interstitial O atom in the vicinity of the a-Al$_{2}$O$_{3}$/a-InGaZnO$_{4}$ interface, 2.3 Å into the amorphous InGaZnO4 from interface 1, bonded to 2 O at charge +2, bonded to 2 Ga + 1 Zn at charge -2 | TASK (remark: one site in one model; one charge is only metastable; the glass itself may hold the carrier; includes a wider rearrangement of the stack; the same calculation in HSE06 missed its lab check) | +2/+1 trap level above the valence band edge of amorphous InGaZnO$_{4}$ -0.16 eV
oxygen vacancy (V_O) close to the interface between amorphous SiO$_{2}$ and amorphous InGaZnO$_{4}$, 3.1 Å into the amorphous InGaZnO4 from interface 2, at a site bonded to 1 Ga + 1 In + 1 Zn | DFT (r2SCAN) (remark: one site in one model; a metastable level in HSE06; the glass itself may hold the carrier; the same calculation in HSE06 missed its lab check) | +1/0 trap level above the valence band edge of amorphous InGaZnO$_{4}$ 1.42 eV